Computed values

* tetragonal NpPtK2O6 (space group #139): r²SCAN DOS at E_F with SOC 0.39 per eV per atom
* Y2Ir2Al (space group Immm): r²SCAN DOS at E_F with SOC 0.43 per eV per atom, binding energy per atom relative to free atoms (SOC included) 5.89 eV per atom
* orthorhombic AuRh3La4 (space group #25): r²SCAN DOS at E_F with SOC 0.57 per eV per atom
* Mn2Co2NiIrAl2 (space group P-4m2): r²SCAN DOS at E_F with SOC 0.28 per eV per atom, binding energy per atom relative to free atoms (SOC included) 4.77 eV per atom
* Pd2PtCu2Au2 (space group C2/m): r²SCAN DOS at E_F with SOC 0.45 per eV per atom
* ScHf3Mo8 (space group R3m): r²SCAN DOS at E_F with SOC 0.55 per eV per atom
* tetragonal Ru3TaTi2 (space group #123): r²SCAN DOS at E_F with SOC 0.42 per eV per atom, binding energy per atom relative to free atoms (SOC included) 6.55 eV per atom
* tetragonal SnPd9Ta2 (space group #123): r²SCAN DOS at E_F with SOC 0.55 per eV per atom